Simulation summary

At the DD-PBE0 + transition-state theory with r2SCAN prefactors level, interstitial H in amorphous In-Ga-Zn oxide (In:Ga:Zn = 1:1:2) (162-atom sample no. 1) (remark: a learned potential made the glass; the activation energy is too high, to judge by measurements) shows a log10 of the defect diffusivity in cm²/s, charge +1, 100 °C of -17.9, a log10 of the defect diffusivity in cm²/s, charge +1, 200 °C of -14.4, a log10 of the defect diffusivity in cm²/s, charge +1, 300 °C of -12.2 and a log10 of the defect diffusivity in cm²/s, charge +1, 400 °C of -10.7.
At the r2SCAN + transition-state theory level, O vacancy in a-InGaZnO$_{4}$ (quench rate 3 K/ps) (independent structural model 7 with 168 atoms) (remark: a learned potential made the glass; not checked against measurements; the highest saddle's energy is only estimated) shows a log10 of the defect diffusivity in cm²/s, charge +2, 100 °C of -19.5, a log10 of the defect diffusivity in cm²/s, charge +2, 200 °C of -16.1, a log10 of the defect diffusivity in cm²/s, charge +2, 300 °C of -13.8 and a log10 of the defect diffusivity in cm²/s, charge +2, 400 °C of -12.3.
According to HISS + transition-state theory with r2SCAN prefactors, an O vacancy in amorphous In-Ga-Zn oxide (In:Ga:Zn = 4:1:1) (174-atom sample no. 4) (remark: a learned potential made the glass; not checked against measurements; the highest saddle's energy is only estimated; corrected for the glass's own relaxation) has a log10 of the defect diffusivity in cm²/s, charge +2, 100 °C of -26.5, a log10 of the defect diffusivity in cm²/s, charge +2, 200 °C of -21.0, a log10 of the defect diffusivity in cm²/s, charge +2, 300 °C of -17.4 and a log10 of the defect diffusivity in cm²/s, charge +2, 400 °C of -14.8.
At the r2SCAN + transition-state theory level, V_O in a-In-Ga-Zn-O (In:Ga:Zn = 4:2:3) (independent structural model 5 with 168 atoms) (remark: a learned potential made the glass; not checked against measurements) shows a log10 of the defect diffusivity in cm²/s, charge +2, 100 °C of -20.8, a log10 of the defect diffusivity in cm²/s, charge +2, 200 °C of -16.8, a log10 of the defect diffusivity in cm²/s, charge +2, 300 °C of -14.1 and a log10 of the defect diffusivity in cm²/s, charge +2, 400 °C of -12.2.